Crystal & System & Method & Remark & Result \\
\hline
the gas-phase reaction SiMe3Cl + H2O → SiMe2Cl(OH) + CH4 & - & CCSD(T)//PBE0-D3(BJ) & not checked against measurements; the barrier from the reactants' complex may be much higher & ΔH^‡ at 298 K for one step, referenced to isolated reactants 191.4 kJ mol⁻¹ \\
gas-phase reaction In(dmap) + H2O → In(OH) + Hdmap & dmap: 1-dimethylamino-2-propoxo & PBE0-D3(BJ) & not checked against measurements; the saddle lies below the separated products; the reactants first form a complex; the barrier from the reactants' complex may be much higher & ΔH^‡ at 298 K for one step, referenced to isolated reactants -40.6 kJ mol⁻¹; activation entropy at 298 K and 1 bar for a single step, relative to separated reactants -159 J/(mol K) \\
gas-phase reaction Al(CH3)2Cp → Al(CH2)Cp + CH4 & - & RPBE//PBE0-D3(BJ) & the same calculation in ωB97M-V missed its lab check on main-group barriers & enthalpy of activation at 298 K for a single step 278.1 kJ mol⁻¹ \\
gas-phase protolysis RhCp(CO)2 + N2H4 → Rh(NH2NH)(CO)2 + CpH & - & PW6B95-D3(BJ)//ωB97X-D3(BJ) & the same calculation in ωB97M-V missed its lab check on activation energies & ΔH‡(298 K) relative to separated reactants on the singlet surface 128.8 kJ mol⁻¹ \\
gas-phase reaction Al(N(CH3)2)2(Me-amd) → AlH(N(CH3)2)(Me-amd) + CH3NCH2 & Me-amd: N,N'-dimethylacetamidinate & CCSD(T)//PBE0-D3(BJ) & the same calculation in ωB97M-V missed its lab check on main-group barriers & enthalpy of activation at 298 K for a single step 213.2 kJ mol⁻¹ \\
gas-phase reaction Hf(MeCp)2Me(OMe) + H2O → Hf(MeCp)2(OH)(OMe) + CH4 & - & r2SCAN-D4//PBE0-D3(BJ) & not checked against measurements; the barrier from the reactants' complex may be much higher & ΔH^‡ at 298 K for one step, referenced to isolated reactants 39.4 kJ mol⁻¹ \\
gas-phase reaction Si(iBu)(OMe)3 → SiH(OMe)3 + Me2C=CH2 & - & ωB97M(2)//PBE0-D3(BJ) & not checked against measurements & ΔH‡ (298 K), one step 304.9 kJ mol⁻¹ \\
gas-phase reaction BiH3 + NH3 → BiH2(NH2) + H2 & - & PBE0-D3(BJ) & not checked against measurements; the barrier from the reactants' complex may be much higher & ΔH^‡ at 298 K for one step, referenced to isolated reactants 160.8 kJ mol⁻¹; activation entropy at 298 K and 1 bar for a single step, relative to separated reactants -130 J/(mol K) \\
gas-phase reaction CF2CCHC(CF2)OH → CF2CCCCF2 + H2O & - & ωB97M-V//PBE0-D3(BJ) & this method missed its lab check on main-group barriers & enthalpy of activation at 298 K for a single step 336.3 kJ mol⁻¹ \\
gas-phase reaction Hf(N(CH3)2)3Cp → Hf(CH3NCH2)(N(CH3)2)Cp + HN(CH3)2 & - & ωB97M-V//PBE0-D3(BJ) & this method missed its lab check on main-group barriers; the saddle lies below the separated products & enthalpy of activation at 298 K for a single step 141.0 kJ mol⁻¹ \\
the gas-phase oxidative addition Ru(CH3)Cp(CO) + SiH2Cl2 → Ru(SiH2Cl)(CH3)CpCl(CO) & - & r2SCAN-D4//ωB97X-D3(BJ) & the same calculation in ωB97M-V missed its lab check on activation energies; part of the path wasn't followed, so the barrier may be higher & ΔH‡(298 K) relative to separated reactants on the singlet surface -53.2 kJ mol⁻¹ \\
gas-phase reaction IrHF4 → IrF3 + HF & - & CCSD(T)//PBE0-D3(BJ) & not checked against measurements; spin-orbit coupling is treated only roughly; a ground state's spin is unsure & ΔH‡ (298 K), one step 62.0 kJ mol⁻¹ \\
gas-phase reaction Si(CH3)3(N(CH3)2) + Si(O)(OSiH3)3 → Si(CH2)(CH3)2(N(CH3)2) + Si(OH)(OSiH3)3 & second reactant: a molecular model of a non-bridging oxygen, which is an Si-O radical; surface modeled: silica & r2SCAN-D4//ωB97X-D3(BJ) & not checked against measurements & enthalpy barrier at 298 K with respect to the free reactants on the doublet potential energy surface -48.3 kJ mol⁻¹ \\
RhCl(CO)₂ + (CH₃)₂NNH₂ → Rh(CH₃N(CH₃)NH)(CO)₂ + HCl (protonolysis, gas phase) & - & PW6B95-D3(BJ)//ωB97X-D3(BJ) & the same calculation in ωB97M-V missed its lab check on activation energies; the saddle lies below the separated products & ΔH‡(298 K) relative to separated reactants on the singlet surface -45.0 kJ mol⁻¹ \\
the gas-phase reaction SeH(OtBu) → SeH(OH) + Me2C=CH2 & - & ωB97M(2)//PBE0-D3(BJ) & not checked against measurements & ΔH‡ (298 K), one step 226.0 kJ mol⁻¹ \\
gas-phase reaction Ti(N(CH3)2)2Cl2 → Ti(CH3NCH2)Cl2 + HN(CH3)2 & - & CCSD(T)//PBE0-D3(BJ) & the same calculation in ωB97M-V missed its lab check on main-group barriers; the saddle lies below the separated products & enthalpy of activation at 298 K for a single step 159.3 kJ mol⁻¹ \\
gas-phase reaction Si(CH3)2(N(CH3)2)2 + SiF(OH)(OSiH3)2 → Si(CH3)2(N(CH3)2)(OSiF(OSiH3)2) + HN(CH3)2 & second reactant: a molecular model of a silanol beside a fluoride; surface modeled: silica & PW6B95-D3(BJ)//ωB97X-D3(BJ) & not checked against measurements; part of the path wasn't followed, so the barrier may be higher & ΔH‡(298 K) relative to separated reactants on the singlet surface 12.6 kJ mol⁻¹ \\
homogeneous gas reaction SiH₂Cl₂ + H → SiHCl₂ + H₂ (abstraction by H) & - & ωB97M-V//ωB97X-D3(BJ) & this method missed its lab check on activation energies & enthalpy barrier at 298 K with respect to the free reactants on the doublet potential energy surface 14.1 kJ mol⁻¹ \\
the gas-phase reaction SiH3(vinyl) → SiH2 + C2H4 & - & ωB97M-V//PBE0-D3(BJ) & not checked against measurements & ΔH‡ (298 K), one step 279.4 kJ mol⁻¹; Δ‡G (one step, 298 K, 1 bar) 278 kJ mol⁻¹; Δ‡G (one step, 500 K, 1 bar) 278 kJ mol⁻¹; Δ‡G (one step, 700 K, 1 bar) 277 kJ mol⁻¹ \\
gas-phase reaction SnCl3(NHMe) → SnHCl3 + HN=CH2 & - & ωB97M-V//PBE0-D3(BJ) & not checked against measurements & ΔH‡ (298 K), one step 254.0 kJ mol⁻¹; Δ‡G (one step, 298 K, 1 bar) 258 kJ mol⁻¹; Δ‡G (one step, 500 K, 1 bar) 261 kJ mol⁻¹; Δ‡G (one step, 700 K, 1 bar) 263 kJ mol⁻¹ \\
gas-phase reaction Ga(NEtMe)3 + H2O → Ga(NEtMe)2(OH) + HNEtMe & - & r2SCAN-D4//PBE0-D3(BJ) & not checked against measurements; the saddle lies below the separated products; the reactants first form a complex; the barrier from the reactants' complex may be much higher & ΔH^‡ at 298 K for one step, referenced to isolated reactants -39.3 kJ mol⁻¹ \\
gas-phase silylation Co(tmeda)Cl2 + Si2H6 → Co(tmeda)(SiH3)Cl + SiH3Cl & tmeda: tetramethylethylenediamine & ωB97M-V//ωB97X-D3(BJ) & not checked against measurements & H(TS) − H(separated reactants) at 298 K on the quartet path 125.0 kJ mol⁻¹ \\
gas-phase proton-transfer reaction Al(CH₃)₂Cl + HCOOH → Al(HCOO)(CH₃)₂ + HCl & - & ωB97M-V//ωB97X-D3(BJ) & this method missed its lab check on activation energies & ΔH‡(298 K) relative to separated reactants on the singlet surface -21.8 kJ mol⁻¹ \\
the gas-phase reaction SiCl3(CH2CH2CH3) + Si(O)(OSiH3)3 → SiCl3(CH2CH2CH2) + Si(OH)(OSiH3)3 & second reactant: a molecular model of a non-bridging oxygen, which is an Si-O radical; surface modeled: silica & r2SCAN-D4//ωB97X-D3(BJ) & not checked against measurements & enthalpy barrier at 298 K with respect to the free reactants on the doublet potential energy surface -38.6 kJ mol⁻¹ \\